Relaxed structures from a DFT study of interstitial Li at the perfect screw dislocation in SiC (F-43m)

They can include metastable forms and reference structures, such as a clean host or a free molecule. Learned potentials proposed many of the starting structures, and made any amorphous part.

The defect in the dipole's cell (C288LiSi288, net moment 0.6 μB), relaxed in r2SCAN:
577
Lattice="16.3671 -15.1168 1.5399 15.8743 15.1168 -1.5401 0 0 12.3218" pbc="T T T"
Si 23.151 7.879 -0.741
C 10.641 7.189 -0.569
C 21.361 7.276 -0.588
Si 10.643 5.305 -0.519
Si 12.424 7.829 -0.465
Si 19.55 10.426 -0.458
C 14.235 4.707 -0.384
C 19.582 4.758 -0.44
Si 16.009 5.357 -0.379
C 16.001 7.243 -0.412
Si 17.779 7.891 -0.44
C 12.421 9.713 -0.436
C 17.771 9.778 -0.398
Si 14.195 10.363 -0.366
Si 14.261 2.822 -0.275
C 14.176 12.248 -0.254
Si 15.938 12.908 -0.221
C 10.922 -0.391 0.049
Si 31.345 0.304 0.02
Si 23.091 0.403 0.021
C 15.881 14.794 -0.025
Si 4.422 0.368 0.071
C 19.771 -2.811 0.308
Si 10.877 -2.278 0.298
C 4.373 2.249 0.301
Si 27.707 2.79 0.341
Si 21.543 -2.165 0.368
C 25.923 2.131 0.449
C 9.128 -2.987 0.527
Si 6.146 2.868 0.505
Si 9.095 -4.813 0.606
C 6.142 4.755 0.584
C 23.401 -5.344 0.665
Si 24.058 5.377 0.723
C 7.284 -5.358 0.846
Si 7.937 5.34 0.815
C 7.943 7.229 0.77
C 24.063 7.251 0.752
Si 25.188 -4.745 0.907
C 22.262 4.789 0.925
Si 9.737 7.828 0.926
C 25.166 -2.814 0.979
Si 22.251 2.932 1.008
Si 20.462 7.909 0.99
C 20.461 9.798 1.037
Si 5.421 -2.136 1.147
C 8.269 -0.46 1.123
C 9.804 2.145 1.074
C 11.552 4.684 1.065
Si 13.331 5.326 1.131
Si 18.682 5.384 1.11
C 13.323 7.212 1.092
C 18.68 7.27 1.083
Si 15.101 7.86 1.129
Si 11.52 10.342 1.088
C 3.65 -2.8 1.204
Si 26.96 -2.253 1.208
C 20.493 2.252 1.21
Si 11.574 2.796 1.176
C 16.909 4.736 1.17
C 15.092 9.745 1.166
Si 16.866 10.396 1.169
C 15.163 2.194 1.303
Si 16.927 2.85 1.278
C 16.839 12.282 1.283
Si 20.48 0.361 1.447
C 26.856 -0.372 1.453
C 18.749 -0.293 1.53
Si 9.946 0.267 1.463
Si 15.223 0.308 1.507
Si 28.663 0.28 1.546
C 13.472 -0.35 1.555
C 5.317 -0.256 1.579
Si 1.753 0.338 1.552
Si 13.519 -2.235 1.748
C 15.41 -12.924 1.754
Si 17.178 -12.268 1.776
C 17.083 -2.834 1.767
Si 18.847 -2.177 1.782
C 28.609 2.163 1.822
Si 3.474 2.875 1.844
C 17.155 -10.38 1.882
Si 13.582 -9.79 1.924
Si 18.931 -9.735 1.943
Si 15.349 -7.256 1.923
C 15.337 -5.37 1.885
Si 17.112 -4.72 1.882
C 11.755 -2.886 1.854
C 11.797 -10.434 1.991
C 13.569 -7.903 1.959
C 18.926 -7.847 1.968
C 20.706 -5.318 2.015
Si 11.766 -4.768 1.961
C 22.505 -2.794 2.047
Si 8.18 -2.247 2.013
Si 9.987 -7.275 2.13
Si 20.709 -7.209 2.064
C 9.986 -5.401 2.127
Si 22.497 -4.698 2.144
Si 6.997 0.445 2.108
C 7.052 2.309 2.098
Si 24.981 2.817 2.127
C 24.979 4.705 2.177
Si 23.153 7.891 2.344
Si 6.376 -4.692 2.449
C 8.858 4.698 2.428
C 26.106 -5.407 2.463
C 6.385 -2.792 2.542
Si 23.112 0.448 2.505
C 23.174 2.311 2.498
Si 8.859 2.805 2.494
Si 21.358 5.4 2.508
C 10.637 7.206 2.511
C 21.362 7.28 2.497
Si 24.303 -2.253 2.571
C 19.581 4.762 2.642
Si 10.645 5.315 2.56
Si 12.422 7.835 2.614
Si 17.777 7.889 2.641
C 12.414 9.722 2.642
Si 19.549 10.42 2.623
C 27.877 -2.889 2.732
Si 19.59 2.88 2.748
C 14.231 4.702 2.697
Si 16.007 5.354 2.702
C 16 7.24 2.669
C 17.77 9.774 2.682
Si 14.191 10.367 2.714
Si 2.729 -2.177 2.809
Si 29.643 -2.238 2.84
C 12.48 2.16 2.78
C 17.828 2.226 2.837
Si 14.253 2.815 2.807
C 14.166 12.254 2.826
Si 15.933 12.909 2.86
C 29.596 -0.352 3.034
C 21.435 -0.257 3.011
Si 12.532 0.279 3.045
Si 17.866 0.34 3.036
C 10.73 -0.375 3.134
C 2.63 -0.294 3.06
C 16.123 -0.321 3.074
Si 26.075 0.268 3.126
Si 31.35 0.306 3.083
Si 4.364 0.359 3.144
C 15.868 14.796 3.059
C 18.076 -12.892 3.294
Si 14.508 -12.3 3.33
C 14.42 -2.865 3.304
Si 16.181 -2.207 3.271
C 14.48 -10.411 3.439
Si 16.257 -9.761 3.432
C 18.016 -5.338 3.449
Si 14.44 -4.75 3.417
C 19.77 -2.8 3.387
Si 10.834 -2.25 3.378
Si 21.54 -2.142 3.444
C 4.371 2.25 3.382
Si 27.702 2.799 3.424
C 19.828 -10.358 3.491
C 16.247 -7.874 3.464
Si 12.672 -7.281 3.518
Si 18.026 -7.227 3.492
C 12.667 -5.398 3.487
Si 19.797 -4.694 3.51
C 24.397 -0.462 3.46
C 25.928 2.147 3.533
Si 10.897 -9.799 3.579
Si 21.608 -9.727 3.629
C 10.89 -7.92 3.623
C 21.607 -7.846 3.637
C 9.045 -2.816 3.603
Si 6.135 2.923 3.596
C 23.405 -5.364 3.745
Si 9.064 -4.737 3.684
C 6.138 4.783 3.671
Si 23.4 -7.249 3.795
Si 24.057 5.348 3.787
C 24.061 7.234 3.824
C 7.278 -5.339 3.929
Si 7.941 5.345 3.897
C 7.944 7.231 3.853
Si 25.217 -4.822 3.983
C 22.262 4.759 4.011
Si 9.738 7.827 4.024
C 25.249 -2.992 4.058
Si 22.26 2.877 4.087
C 11.546 4.675 4.145
Si 20.457 7.906 4.072
C 20.453 9.79 4.12
Si 5.422 -2.157 4.226
C 9.784 2.118 4.177
Si 13.328 5.322 4.211
Si 18.68 5.383 4.191
C 13.321 7.21 4.171
C 18.677 7.268 4.165
Si 15.1 7.859 4.208
C 15.092 9.746 4.244
Si 11.52 10.335 4.18
Si 16.867 10.397 4.248
C 3.65 -2.811 4.283
Si 27.002 -2.285 4.288
C 20.49 2.25 4.29
Si 11.564 2.781 4.264
C 16.907 4.736 4.251
C 15.162 2.193 4.38
Si 16.926 2.85 4.356
C 16.842 12.285 4.361
C 27.046 -0.395 4.538
Si 20.525 0.369 4.511
C 13.469 -0.354 4.604
C 5.258 -0.29 4.636
C 18.771 -0.287 4.603
Si 1.75 0.338 4.643
Si 15.216 0.306 4.569
Si 28.743 0.276 4.628
Si 6.978 0.418 4.624
Si 9.9 0.242 4.721
C 15.413 -12.924 4.832
C 17.085 -2.832 4.85
Si 13.513 -2.239 4.816
Si 17.179 -12.269 4.855
C 11.75 -2.894 4.911
Si 18.849 -2.172 4.861
C 28.62 2.162 4.898
Si 3.473 2.874 4.928
C 17.155 -10.382 4.963
Si 13.58 -9.788 5.005
Si 18.931 -9.737 5.023
C 13.569 -7.902 5.042
C 18.924 -7.851 5.048
Si 15.348 -7.255 5.005
C 15.337 -5.369 4.967
Si 11.762 -4.776 5.029
Si 17.112 -4.719 4.964
C 11.799 -10.431 5.075
Si 20.706 -7.218 5.143
C 20.699 -5.33 5.093
C 22.487 -2.826 5.104
C 24.385 -0.475 5.129
Si 9.982 -7.285 5.19
C 9.981 -5.406 5.175
Si 22.487 -4.715 5.215
C 7.042 2.24 5.157
Si 24.962 2.802 5.185
Si 8.173 -2.299 5.271
C 24.968 4.694 5.256
Si 23.151 7.874 5.42
Si 6.366 -4.706 5.538
Si 24.295 -2.308 5.474
C 8.849 4.69 5.508
C 26.106 -5.41 5.574
C 6.366 -2.82 5.646
C 8.262 -0.47 5.609
C 23.16 2.241 5.592
Si 8.839 2.797 5.573
Si 10.643 5.305 5.641
Si 21.357 5.395 5.578
C 10.641 7.188 5.592
C 21.36 7.272 5.575
C 19.58 4.758 5.722
C 16 7.243 5.75
Si 12.424 7.828 5.696
Si 17.778 7.891 5.722
C 12.421 9.713 5.724
Si 19.55 10.425 5.704
C 27.876 -2.899 5.834
Si 19.588 2.876 5.825
C 14.235 4.707 5.777
Si 16.009 5.357 5.782
C 17.77 9.778 5.764
Si 14.195 10.363 5.795
Si 2.734 -2.171 5.888
Si 29.641 -2.243 5.932
C 12.498 2.164 5.861
C 17.824 2.224 5.917
Si 14.261 2.821 5.886
C 14.175 12.248 5.906
Si 15.938 12.908 5.939
Si 26.028 0.239 6.02
C 29.596 -0.357 6.145
C 2.66 -0.287 6.144
C 21.364 -0.295 6.099
Si 12.616 0.279 6.123
Si 17.859 0.338 6.104
Si 23.078 0.413 6.065
C 15.881 14.794 6.136
C 10.922 -0.392 6.21
C 16.107 -0.321 6.151
Si 31.346 0.304 6.18
Si 4.422 0.368 6.232
Si 16.173 -2.207 6.35
C 18.074 -12.892 6.377
Si 14.511 -12.296 6.409
C 14.409 -2.862 6.384
C 14.482 -10.41 6.519
Si 16.257 -9.761 6.512
C 16.246 -7.875 6.544
C 18.015 -5.343 6.53
Si 14.434 -4.748 6.497
C 19.767 -2.813 6.469
Si 10.876 -2.28 6.459
Si 21.538 -2.167 6.52
C 4.373 2.249 6.462
Si 27.69 2.781 6.491
C 19.827 -10.357 6.573
Si 12.666 -7.28 6.598
Si 18.025 -7.23 6.572
C 12.657 -5.394 6.568
Si 19.794 -4.703 6.59
C 25.904 2.115 6.581
Si 10.887 -9.801 6.657
Si 21.607 -9.721 6.72
C 10.88 -7.912 6.703
C 21.608 -7.839 6.722
C 9.127 -2.989 6.688
Si 6.146 2.868 6.667
C 6.142 4.754 6.745
C 23.401 -5.349 6.825
Si 9.094 -4.816 6.767
Si 23.403 -7.242 6.877
Si 24.061 5.348 6.863
C 7.942 7.228 6.931
C 24.063 7.232 6.907
C 7.283 -5.361 7.008
Si 7.937 5.339 6.976
Si 25.189 -4.753 7.066
C 25.171 -2.827 7.139
C 22.261 4.774 7.088
Si 9.737 7.826 7.087
Si 20.461 7.908 7.15
C 9.804 2.145 7.235
Si 22.253 2.913 7.159
C 11.552 4.684 7.226
C 18.68 7.269 7.245
C 20.46 9.797 7.198
Si 11.521 10.338 7.249
Si 5.42 -2.136 7.309
C 8.269 -0.46 7.284
Si 11.575 2.796 7.338
C 16.908 4.736 7.332
Si 13.331 5.326 7.292
Si 18.682 5.384 7.27
C 13.323 7.212 7.254
Si 15.1 7.86 7.29
C 15.091 9.745 7.327
Si 16.866 10.396 7.33
C 3.65 -2.8 7.365
Si 26.964 -2.264 7.365
C 20.489 2.246 7.371
Si 16.927 2.849 7.439
C 16.838 12.282 7.445
C 15.163 2.193 7.464
C 26.866 -0.385 7.6
Si 9.946 0.267 7.624
Si 20.461 0.355 7.593
C 13.471 -0.351 7.717
C 5.317 -0.256 7.741
C 18.737 -0.298 7.686
Si 1.753 0.337 7.713
Si 15.222 0.307 7.669
Si 28.669 0.277 7.701
C 15.409 -12.924 7.915
Si 17.176 -12.268 7.938
C 17.08 -2.837 7.927
Si 13.517 -2.236 7.909
Si 18.842 -2.182 7.941
C 17.154 -10.381 8.044
C 15.334 -5.372 8.045
Si 17.109 -4.723 8.043
C 11.754 -2.889 8.015
C 28.596 2.16 7.979
Si 3.474 2.874 8.005
Si 13.576 -9.794 8.083
Si 18.93 -9.736 8.104
C 13.565 -7.907 8.12
C 18.925 -7.848 8.129
Si 15.345 -7.259 8.083
Si 11.764 -4.772 8.122
C 11.79 -10.442 8.15
Si 20.708 -7.212 8.225
C 20.704 -5.322 8.175
C 22.505 -2.802 8.206
Si 8.18 -2.248 8.174
Si 24.988 2.807 8.245
Si 9.984 -7.284 8.288
C 9.985 -5.407 8.287
Si 22.496 -4.705 8.303
Si 6.996 0.445 8.269
C 7.052 2.309 8.259
C 24.976 4.692 8.335
Si 23.068 0.356 8.504
Si 23.154 7.885 8.498
C 26.107 -5.41 8.625
Si 6.376 -4.693 8.609
C 8.858 4.698 8.59
C 6.385 -2.793 8.703
Si 24.305 -2.283 8.721
C 23.172 2.256 8.655
Si 8.859 2.805 8.655
Si 10.645 5.315 8.722
Si 21.359 5.398 8.661
C 10.637 7.205 8.673
C 21.363 7.277 8.656
C 19.583 4.759 8.803
C 15.999 7.24 8.83
Si 12.422 7.835 8.776
Si 17.777 7.889 8.802
C 12.414 9.721 8.805
C 17.77 9.774 8.843
Si 19.548 10.42 8.783
C 27.878 -2.893 8.894
C 12.48 2.16 8.941
Si 19.589 2.877 8.906
C 14.231 4.702 8.858
Si 16.007 5.354 8.863
Si 14.191 10.367 8.876
Si 2.728 -2.177 8.97
Si 29.644 -2.24 9.001
C 17.828 2.224 8.999
Si 14.254 2.815 8.968
C 14.166 12.254 8.988
Si 15.932 12.909 9.022
C 29.596 -0.353 9.194
C 2.63 -0.294 9.221
C 16.124 -0.322 9.237
C 21.421 -0.278 9.151
Si 12.533 0.279 9.206
Si 17.868 0.337 9.198
Si 31.35 0.305 9.243
C 15.867 14.796 9.221
C 10.73 -0.375 9.295
Si 26.111 0.231 9.257
Si 4.364 0.359 9.305
Si 16.18 -2.208 9.433
C 18.075 -12.892 9.455
Si 14.501 -12.301 9.489
C 14.419 -2.866 9.465
C 19.765 -2.808 9.547
Si 10.834 -2.251 9.539
C 24.398 -0.492 9.549
C 4.371 2.25 9.543
C 14.475 -10.413 9.6
Si 16.254 -9.763 9.593
C 16.244 -7.876 9.624
C 12.665 -5.4 9.648
C 18.014 -5.341 9.61
Si 14.439 -4.751 9.578
Si 21.533 -2.156 9.601
Si 27.698 2.794 9.587
C 19.827 -10.358 9.652
Si 10.894 -9.805 9.736
Si 12.67 -7.284 9.678
Si 18.024 -7.229 9.653
Si 19.794 -4.699 9.67
C 25.915 2.141 9.69
Si 21.607 -9.728 9.79
C 10.888 -7.925 9.783
C 21.607 -7.846 9.798
Si 9.064 -4.74 9.843
C 9.045 -2.818 9.764
Si 6.135 2.923 9.757
C 6.138 4.784 9.832
C 23.405 -5.364 9.907
Si 24.059 5.355 9.939
Si 23.4 -7.25 9.956
C 7.943 7.232 10.014
C 24.063 7.236 9.982
C 7.279 -5.343 10.087
Si 25.218 -4.825 10.147
Si 7.941 5.345 10.059
C 25.249 -2.993 10.22
Li 24.103 1.288 10.242
Si 22.237 2.893 10.247
C 22.267 4.761 10.168
Si 9.738 7.828 10.186
Si 20.458 7.907 10.23
C 9.784 2.118 10.338
C 11.546 4.674 10.306
C 13.321 7.21 10.332
C 18.678 7.267 10.325
C 20.454 9.79 10.28
Si 11.52 10.336 10.343
C 3.65 -2.811 10.444
Si 5.422 -2.157 10.386
Si 11.565 2.781 10.425
C 16.908 4.735 10.412
Si 13.328 5.322 10.372
Si 18.681 5.383 10.351
Si 15.1 7.859 10.369
C 15.092 9.746 10.405
Si 16.867 10.397 10.409
Si 27.005 -2.294 10.452
C 15.163 2.193 10.541
C 20.491 2.246 10.453
Si 16.927 2.85 10.518
C 16.842 12.285 10.522
C 27.047 -0.401 10.7
Si 15.219 0.306 10.731
Si 20.543 0.363 10.673
C 13.47 -0.354 10.765
C 5.258 -0.29 10.797
C 18.783 -0.288 10.765
Si 1.75 0.338 10.804
Si 28.746 0.274 10.79
Si 6.978 0.418 10.785
Si 9.9 0.242 10.882
C 15.409 -12.924 10.992
Si 17.177 -12.269 11.015
C 17.086 -2.831 11.011
Si 13.514 -2.239 10.977
Si 18.852 -2.173 11.023
C 17.154 -10.382 11.123
C 15.337 -5.369 11.128
Si 17.113 -4.72 11.125
C 11.751 -2.893 11.072
C 28.618 2.16 11.06
Si 3.473 2.875 11.088
C 11.793 -10.433 11.238
Si 13.579 -9.789 11.166
Si 18.93 -9.737 11.184
C 13.568 -7.902 11.203
C 18.923 -7.851 11.209
Si 15.348 -7.256 11.165
Si 11.763 -4.774 11.19
Si 9.985 -7.282 11.349
Si 20.706 -7.217 11.304
C 9.982 -5.405 11.335
C 20.699 -5.33 11.253
C 22.486 -2.821 11.265
C 24.38 -0.464 11.313
C 7.042 2.241 11.317
Si 22.487 -4.714 11.376
Si 8.173 -2.299 11.431
Si 25.001 2.921 11.447
C 24.976 4.758 11.434
Si 24.293 -2.305 11.635
C 26.105 -5.408 11.737
Si 6.366 -4.707 11.697
Si 8.839 2.797 11.734
C 8.849 4.691 11.668
Si 21.356 5.402 11.74
C 6.367 -2.82 11.806
C 8.262 -0.47 11.77
C 23.179 2.257 11.759
C 27.875 -2.898 12
Si 2.734 -2.171 12.049
C 12.498 2.164 12.022
Si 19.588 2.876 11.989
Si 29.64 -2.243 12.095
C 17.826 2.224 12.078
Si 26.041 0.249 12.191
C 29.594 -0.356 12.309
C 2.66 -0.287 12.305
C 16.114 -0.32 12.312
C 21.378 -0.289 12.276
Si 12.616 0.28 12.283
Si 17.869 0.338 12.267
C 18.073 -12.892 12.537
C 14.411 -2.859 12.545
Si 16.176 -2.205 12.511
Si 14.512 -12.296 12.57
C 14.482 -10.41 12.68
C 19.828 -10.356 12.733
Si 16.258 -9.761 12.673
C 16.247 -7.874 12.705
Si 18.026 -7.228 12.733
C 12.66 -5.389 12.729
C 18.016 -5.341 12.691
Si 14.436 -4.745 12.658
Si 10.905 -9.776 12.822
Si 12.671 -7.272 12.76
Si 19.795 -4.7 12.751
Si 21.607 -9.72 12.881
C 10.887 -7.897 12.865
C 21.609 -7.837 12.883
Si 23.403 -7.239 13.039
